We ran rev-vdW-DF2 on MoCp2 adsorbed on Mo/Si-terminated tetragonal MoSi2(110) and found that its shortest Mo–Si bond length between adsorbate and surface is 2.47 Å, its shortest bond from adsorbate Mo to surface Mo is 3.07 Å, its shortest C–Mo bond length between adsorbate and surface is 2.35 Å, its shortest H–Mo bond length between adsorbate and surface is 1.92 Å, its r_max(Mo–C), adsorbate-internal bonds is 2.52 Å and its d_max(C-C) within the adsorbate is 1.45 Å.